Cd3BeSe2Te2 (#25) | SG4 | energy of formation: -0.39 eV/atom
PtSnTiSe6 (#146) | MACE-MPA-0 (machine-learned potential) (remark: doubtful: it includes the strain energy of another functional's geometry) | energy of formation: -0.54 eV/atom
La2GeCl2 (#166) | PET-MAD-S 1.6 (machine-learned potential) (remark: doubtful: it includes the strain energy of another functional's geometry) | energy of formation: -1.97 eV/atom
Li9NTe3 (Pm-3m) | DFT (r2SCAN) | energy of formation: -0.97 eV/atom